DFT results

GaAs (gallium monoarsenide), Sn–vacancy complex (Sn_{Ga}–v_{Ga}), charge -1, spin 1/2, about C1 symmetry, nucleus: As with 3 Ga at 2.42 to 2.45 Å, 3.66 Å from the atom with the most spin by HSE06 (remark: probably depends on the cell's size; sensitive to the k-mesh; the isotropic part lacks core polarization; in a test radical the isotropic part was over 25% off the all-electron value) => isotropic hyperfine coupling to arsenic-75 84.8 MHz, ⁷⁵As anisotropic hyperfine constant b (A∥ = a + 2b) 14.4 MHz